DFT results

compound  space group  method  remark  ZnTlGaO4–ZnTlAlO4 mixing energy (R3m endmembers as reference) [meV/atom]
Zn3Tl3AlGa2O12  Cm  RPBE+U  doubtful: it includes the strain energy of another functional's geometry  -1.711